Simulation summary

| formula | case | functional | remark | result |
|---|---|---|---|---|
| aqueous-phase peracetic acid oxidation of the Ge-Si bond in a GeH(SiH3)2-SiH3 cluster representing SiGe | one-step oxidation, [etchant] = 1 M, 3 extra explicit H2O | ωB97M-V/SMD//B3LYP-D4 | this method missed its lab check; ωB97M-V's barriers for Ge and SiGe are far above those from measured etch rates | effective activation Gibbs energy at 25 °C (maximum rise above the lowest preceding minimum, reactants included) 112.0 kJ mol⁻¹; decadic logarithm of the Eyring–Polanyi rate per bond in s⁻¹ at 25 °C with etchant at 1 mol dm⁻³ -6.8; dilute-limit log k at 25 °C (k = second-order Eyring rate constant per bond in M⁻¹ s⁻¹) -6.8 |
| wet-etch step in which aqueous HF2⁻ breaks the SiH-Si dimer backbond of the H-capped Si9 cage cut from Si(100) | extra explicit H2O: 3, etchant: 1 mol/L, pathway: direct, no adduct | ωB97M-V/C-PCM//B3LYP-D4 | this method missed its lab check; a lower path may exist | effective activation Gibbs energy at 25 °C (maximum rise above the lowest preceding minimum, reactants included) 115.7 kJ mol⁻¹; decadic logarithm of the Eyring–Polanyi rate per bond in s⁻¹ at 25 °C with etchant at 1 mol dm⁻³ -7.5 |
| aqueous cleavage of the Si-O bond of Si(OH)F2-OH by OH⁻ | with 3 extra explicit water molecules and 1 M etchant, via an associative route | PBE0-D3(BJ)/SMD//B3LYP-D4 | this method missed its lab check | effective activation Gibbs energy at 25 °C (maximum rise above the lowest preceding minimum, reactants included) 65.8 kJ mol⁻¹; decadic logarithm of the Eyring–Polanyi rate per bond in s⁻¹ at 25 °C with etchant at 1 mol dm⁻³ 1.3 |
| the aqueous cleavage of the Ge-H bond of GeH(GeH3)2-H (a cluster model of germanium) by F⁻ with NH4⁺ | 3 further explicit waters, etchant at 1 mol/L, its parts already together, direct path with no adduct | r²SCAN-D4/SMD//B3LYP-D4 | this method missed its lab check; ωB97M-V's barriers for Ge and SiGe are far above those from measured etch rates | effective activation Gibbs energy at 25 °C (maximum rise above the lowest preceding minimum, reactants included) 135.8 kJ mol⁻¹; base-10 logarithm of the per-bond Eyring rate in s⁻¹ at 25 °C and a pre-associated etchant concentration of 1 mol L⁻¹ -11.0 |
| Si–N bond cleavage by aqueous HF2⁻ in the silicon nitride cluster model Si(NHSiH3)2(NH2)-NH2 | 3 additional explicit waters, etchant concentration 1 mol/L, associative mechanism, alternative to the lowest-energy path located | r²SCAN-D4/SMD//B3LYP-D4 | this method missed its lab check; ωB97M-V's Si-N barriers are far below those from measured etch rates | effective activation Gibbs energy at 25 °C (maximum rise above the lowest preceding minimum, reactants included) 30.5 kJ mol⁻¹ |
| Ge–H cleavage reaction of Ge(OH)3-H with OH⁻ in water | 3 additional explicit waters, etchant concentration 1 mol/L, associative mechanism, alternative to the lowest-energy path located | ωB97M-V/C-PCM//B3LYP-D4 | this method missed its lab check; ωB97M-V's barriers for Ge and SiGe are far above those from measured etch rates | effective activation Gibbs energy at 25 °C (maximum rise above the lowest preceding minimum, reactants included) 99.0 kJ mol⁻¹ |
| SiF3-OB(OH)2 + HF2⁻ reaction in water (Si–O cleavage, borosilicate glass cluster model) | with 3 extra explicit water molecules and 1 M etchant, via an associative route | ωB97M-V/C-PCM//B3LYP-D4 | this method missed its lab check | effective activation Gibbs energy at 25 °C (maximum rise above the lowest preceding minimum, reactants included) 21.1 kJ mol⁻¹; decadic logarithm of the Eyring–Polanyi rate per bond in s⁻¹ at 25 °C with etchant at 1 mol dm⁻³ 9.1 |
| the aqueous cleavage of the Ge-Ge bond of GeH3-GeH3 (a cluster model of germanium) by HF | 3 further explicit waters, etchant at 1 mol/L, direct path with no adduct | PBE0-D3(BJ)/SMD//B3LYP-D4 | this method missed its lab check; ωB97M-V's barriers for Ge and SiGe are far above those from measured etch rates | effective activation Gibbs energy at 25 °C (maximum rise above the lowest preceding minimum, reactants included) 158.0 kJ mol⁻¹; decadic logarithm of the Eyring–Polanyi rate per bond in s⁻¹ at 25 °C with etchant at 1 mol dm⁻³ -14.9 |
| the aqueous cleavage of the Si-B bond of SiH2(OH)-BH3⁻ (a cluster model of boron-doped silicon) by HF | 3 further explicit waters, etchant at 1 mol/L, direct path with no adduct | r²SCAN-D4/SMD//B3LYP-D4 | this method missed its lab check | effective activation Gibbs energy at 25 °C (maximum rise above the lowest preceding minimum, reactants included) 64.7 kJ mol⁻¹; decadic logarithm of the Eyring–Polanyi rate per bond in s⁻¹ at 25 °C with etchant at 1 mol dm⁻³ 1.5 |
| Si–C bond cleavage in the SiC or SiCO cluster model Si(CH2SiH3)F2-CH2SiH3 by HF2⁻ in aqueous solution | with 3 extra explicit water molecules and 1 M etchant, via an associative route | PBE0-D3(BJ)/SMD//B3LYP-D4 | this method missed its lab check | effective activation Gibbs energy at 25 °C (maximum rise above the lowest preceding minimum, reactants included) 145.2 kJ mol⁻¹; decadic logarithm of the Eyring–Polanyi rate per bond in s⁻¹ at 25 °C with etchant at 1 mol dm⁻³ -12.6 |
| aqueous-phase Si–Br cleavage through HF attack on a Si(SiH3)3–Br cluster representing silicon after halogen etching | 1 further explicit water, etchant at 1 mol/L, associative path | PBE0-D3(BJ)/SMD//B3LYP-D4 | this method missed its lab check; rough, as its top isn't a saddle | effective activation Gibbs energy at 25 °C (maximum rise above the lowest preceding minimum, reactants included) 96.2 kJ mol⁻¹; decadic logarithm of the Eyring–Polanyi rate per bond in s⁻¹ at 25 °C with etchant at 1 mol dm⁻³ -4.1 |
| aqueous-phase peracetic acid oxidation of the Ge-Sn bond in a GeH3-SnH3 cluster representing GeSn | one-step oxidation, [etchant] = 1 M, 3 extra explicit H2O | r²SCAN-D4/SMD//B3LYP-D4 | this method missed its lab check; B3LYP-D4 and ωB97M-V disagree, so the saddle may be misplaced | effective activation Gibbs energy at 25 °C (maximum rise above the lowest preceding minimum, reactants included) 80.6 kJ mol⁻¹; decadic logarithm of the Eyring–Polanyi rate per bond in s⁻¹ at 25 °C with etchant at 1 mol dm⁻³ -1.3 |
| aqueous cleavage of the Si-As bond of Si(OH)3-AsH2 (a cluster model of arsenic-doped silicon) by HF | 3 additional explicit waters, etchant concentration 1 mol/L, associative mechanism, alternative to the lowest-energy path located | r²SCAN-D4/SMD//B3LYP-D4 | this method missed its lab check | effective activation Gibbs energy at 25 °C (maximum rise above the lowest preceding minimum, reactants included) 53.9 kJ mol⁻¹ |
| aqueous In-As scission with HBr as the etching species (In(OH)2(H2O)-AsH2 cluster for InAs) | 3 extra explicit H2O, [preassociated etchant] = 1 M, via initial coordination of the entering group to the metal | DLPNO-CCSD(T)/CBS//B3LYP-D4 plus ωB97M-V/SMD solvation | this method missed its lab check; the metal has fewer neighbors than in many solids, so may react far more easily than its film; the metal may hold too few waters; ωB97M-V's barriers on metals are below measured ones | effective activation Gibbs energy at 25 °C (maximum rise above the lowest preceding minimum, reactants included) 108.5 kJ mol⁻¹; base-10 logarithm of the per-bond Eyring rate in s⁻¹ at 25 °C and a pre-associated etchant concentration of 1 mol L⁻¹ -6.2 |
| oxidative attack of aqueous H2O2, together with HF, on the Ge–Si bond of the SiGe model cluster GeH2(SiH3)-SiH3 | 3 more explicit waters, c(etchant) = 1 mol/L, etchant preassembled, oxidation in one step | ωB97M-V/SMD//B3LYP-D4 | this method missed its lab check; ωB97M-V's barriers for Ge and SiGe are far above those from measured etch rates | effective activation Gibbs energy at 25 °C (maximum rise above the lowest preceding minimum, reactants included) 118.4 kJ mol⁻¹; base-10 logarithm of the per-bond Eyring rate in s⁻¹ at 25 °C and a pre-associated etchant concentration of 1 mol L⁻¹ -8.0 |
| the aqueous cleavage of the Si-O bond of SiF3-OSiF3 (a cluster model of SiO2) by water | 3 further explicit waters, in pure water, an alternative to the lowest path found, associative path | r²SCAN-D4/SMD//B3LYP-D4 | this method missed its lab check; rough, as a constrained structure stands in for a saddle | effective activation Gibbs energy at 25 °C (maximum rise above the lowest preceding minimum, reactants included) 25.6 kJ mol⁻¹ |
| reaction of Si(CH3)3-OSi(CH3)3 with the OH⁻ ion in water that breaks the Si-O bond | with 3 extra explicit water molecules and 1 M etchant, via an associative route | ωB97M-V/SMD//B3LYP-D4 | this method missed its lab check | effective activation Gibbs energy at 25 °C (maximum rise above the lowest preceding minimum, reactants included) 82.6 kJ mol⁻¹; decadic logarithm of the Eyring–Polanyi rate per bond in s⁻¹ at 25 °C with etchant at 1 mol dm⁻³ -1.7; dilute-limit log k at 25 °C (k = second-order Eyring rate constant per bond in M⁻¹ s⁻¹) -1.7 |
| HCl attack on Ge(OH)3-OH in water with cleavage of the Ge-O bond | reactants plus 3 explicit H2O, preformed etchant complex conc. 1 M, associative mechanism | ωB97M-V/C-PCM//B3LYP-D4 | this method missed its lab check | effective activation Gibbs energy at 25 °C (maximum rise above the lowest preceding minimum, reactants included) 20.2 kJ mol⁻¹; base-10 logarithm of the per-bond Eyring rate in s⁻¹ at 25 °C and a pre-associated etchant concentration of 1 mol L⁻¹ 9.3 |
| aqueous cleavage of the B-O bond of B(OH)2-OSi(OH)3 (a cluster model of borosilicate glass) by F⁻ with NH4⁺ | reactants plus 3 explicit H2O, preformed etchant complex conc. 1 M, associative mechanism | ωB97M-V/C-PCM//B3LYP-D4 | this method missed its lab check | effective activation Gibbs energy at 25 °C (maximum rise above the lowest preceding minimum, reactants included) 59.3 kJ mol⁻¹; base-10 logarithm of the per-bond Eyring rate in s⁻¹ at 25 °C and a pre-associated etchant concentration of 1 mol L⁻¹ 2.4 |
| the aqueous cleavage of the Si-Ge bond of Si(OSiH3)2(GeH3)-GeH3 (a cluster model of SiGe under its native oxide) by HF2⁻ | 3 further explicit waters, etchant at 1 mol/L, associative path | ωB97M-V/C-PCM//B3LYP-D4 | this method missed its lab check; ωB97M-V's barriers for Ge and SiGe are far above those from measured etch rates | effective activation Gibbs energy at 25 °C (maximum rise above the lowest preceding minimum, reactants included) 53.0 kJ mol⁻¹; decadic logarithm of the Eyring–Polanyi rate per bond in s⁻¹ at 25 °C with etchant at 1 mol dm⁻³ 3.5 |
| aqueous Si-N scission with the HF/H3O⁺ pair as the etchant (Si(NH2)3-N(CH3)SiH3 cluster for SiCN) | reactants plus 3 explicit H2O, preformed etchant complex conc. 1 M, associative mechanism | ωB97M-V/C-PCM//B3LYP-D4 | this method missed its lab check; probably overstates the barrier, as another protonated group would leave first; a lower path may exist; ωB97M-V's Si-N barriers are far below those from measured etch rates | effective activation Gibbs energy at 25 °C (maximum rise above the lowest preceding minimum, reactants included) 47.1 kJ mol⁻¹; base-10 logarithm of the per-bond Eyring rate in s⁻¹ at 25 °C and a pre-associated etchant concentration of 1 mol L⁻¹ 4.5 |
| aqueous Si-O scission with HF as the etching species (Si(OSiH3)(OH)2-OSiH3 cluster for SiO2) | with 2 extra explicit water molecules and 1 M etchant, via an associative route | PBE0-D3(BJ)/SMD//B3LYP-D4 | this method missed its lab check | effective activation Gibbs energy at 25 °C (maximum rise above the lowest preceding minimum, reactants included) 67.5 kJ mol⁻¹; decadic logarithm of the Eyring–Polanyi rate per bond in s⁻¹ at 25 °C with etchant at 1 mol dm⁻³ 1.0 |
| the aqueous cleavage of the Si-Si bond of Si(SiH3)2(OH)-SiH3 (a cluster model of silicon) by HF with HCl | 3 further explicit waters, etchant at 1 mol/L, its parts already together, an alternative to the lowest path found, direct path with no adduct | LC-ωPBE-D3(BJ)/SMD//B3LYP-D4 | this method missed its lab check | effective activation Gibbs energy at 25 °C (maximum rise above the lowest preceding minimum, reactants included) 145.4 kJ mol⁻¹ |
| aqueous oxidation of the Si-H bond of Si(SiH3)2F-H (a cluster model of silicon) by H2O2 with HF | 3 more explicit waters, c(etchant) = 1 mol/L, etchant preassembled, oxidation in one step | LC-ωPBE-D3(BJ)/SMD//B3LYP-D4 | this method missed its lab check | effective activation Gibbs energy at 25 °C (maximum rise above the lowest preceding minimum, reactants included) 120.5 kJ mol⁻¹; base-10 logarithm of the per-bond Eyring rate in s⁻¹ at 25 °C and a pre-associated etchant concentration of 1 mol L⁻¹ -8.3 |
| the aqueous oxidation of the Si-H bond of SiH(SiH3)2-H (a cluster model of silicon) by H2O2 with F⁻ | 3 further explicit waters, etchant at 1 mol/L, its parts already together, multistep oxidation | DLPNO-CCSD(T)/CBS//B3LYP-D4 plus ωB97M-V/SMD solvation | this method missed its lab check | effective activation Gibbs energy at 25 °C (maximum rise above the lowest preceding minimum, reactants included) 120.1 kJ mol⁻¹; base-10 logarithm of the per-bond Eyring rate in s⁻¹ at 25 °C and a pre-associated etchant concentration of 1 mol L⁻¹ -8.3 |
| the aqueous cleavage of the Si-Si bond of SiH(OH)-SiH2 in the ring SiH(OH)(SiH2)3 (a cluster model of amorphous silicon) by water | 3 further explicit waters, in pure water, direct path with no adduct | LC-ωPBE-D3(BJ)/SMD//B3LYP-D4 | this method missed its lab check | effective activation Gibbs energy at 25 °C (maximum rise above the lowest preceding minimum, reactants included) 76.4 kJ mol⁻¹; log10 of the per-bond transition state theory rate in s⁻¹ at 25 °C in pure H2O -0.6 |
| Ge wet-etch step modeled by Ge-Ge cleavage of the GeF3-GeH3 cluster with HF in water | with 3 extra explicit water molecules and 1 M etchant, via an associative route | r²SCAN-D4/SMD//B3LYP-D4 | this method missed its lab check; ωB97M-V's barriers for Ge and SiGe are far above those from measured etch rates | effective activation Gibbs energy at 25 °C (maximum rise above the lowest preceding minimum, reactants included) 154.5 kJ mol⁻¹; decadic logarithm of the Eyring–Polanyi rate per bond in s⁻¹ at 25 °C with etchant at 1 mol dm⁻³ -14.3 |
| Si–O bond cleavage in Si(OSiH3)(OH)2-OSiH3 (SiO2 cluster model) by HF2⁻ and NH4⁺ in aqueous solution | reactants plus 3 explicit H2O, preformed etchant complex conc. 1 M, associative mechanism | ωB97M-V/SMD//B3LYP-D4 | this method missed its lab check | effective activation Gibbs energy at 25 °C (maximum rise above the lowest preceding minimum, reactants included) 54.7 kJ mol⁻¹; base-10 logarithm of the per-bond Eyring rate in s⁻¹ at 25 °C and a pre-associated etchant concentration of 1 mol L⁻¹ 3.2 |
| Ge–Si bond cleavage in Ge(SiH3)(OH)2-SiH3 (a cluster model of SiGe) by HF2⁻ in aqueous solution | no further explicit waters, etchant at 1 mol/L, associative path | r²SCAN-D4/SMD//B3LYP-D4 | this method missed its lab check; with so few waters the separated reactants lie too high, so the etchant seems too reactive; ωB97M-V's barriers for Ge and SiGe are far above those from measured etch rates | effective activation Gibbs energy at 25 °C (maximum rise above the lowest preceding minimum, reactants included) 117.7 kJ mol⁻¹; decadic logarithm of the Eyring–Polanyi rate per bond in s⁻¹ at 25 °C with etchant at 1 mol dm⁻³ -7.8 |
| aqueous cleavage of the Sn-O bond of Sn(OH)3-OSn(OH)2CH3 (a cluster model of a tin-oxo resist) by OH⁻ | 3 additional explicit water molecules, 1 M etchant, hydrolysis | r²SCAN-D4/SMD//B3LYP-D4 | this method missed its lab check; the metal has fewer neighbors than in many solids, so may react far more easily than its film; the metal may hold too few waters; ωB97M-V's barriers on metals are below measured ones; forms with a further bridge, which can be much lower, were left out | effective activation Gibbs energy at 25 °C (maximum rise above the lowest preceding minimum, reactants included) 26.7 kJ mol⁻¹; decadic logarithm of the Eyring–Polanyi rate per bond in s⁻¹ at 25 °C with etchant at 1 mol dm⁻³ 8.1 |
| splitting of Ge(GeH3)(SiH3)(OH)-GeH3 (a cluster standing in for SiGe) at its Ge-Ge bond by HF in water | extra explicit H2O: 3, etchant: 1 mol/L, pathway: direct, no adduct | r²SCAN-D4/SMD//B3LYP-D4 | this method missed its lab check; ωB97M-V's barriers for Ge and SiGe are far above those from measured etch rates | effective activation Gibbs energy at 25 °C (maximum rise above the lowest preceding minimum, reactants included) 126.4 kJ mol⁻¹; decadic logarithm of the Eyring–Polanyi rate per bond in s⁻¹ at 25 °C with etchant at 1 mol dm⁻³ -9.4 |
| the aqueous cleavage of the Ge-O bond of GeCl2(OH)-OGeH3 (a cluster model of GeO2) by HF | 3 further explicit waters, etchant at 1 mol/L, associative path | ωB97M-V/C-PCM//B3LYP-D4 | this method missed its lab check; the vibrations don't confirm a saddle | effective activation Gibbs energy at 25 °C (maximum rise above the lowest preceding minimum, reactants included) 36.0 kJ mol⁻¹; decadic logarithm of the Eyring–Polanyi rate per bond in s⁻¹ at 25 °C with etchant at 1 mol dm⁻³ 6.5 |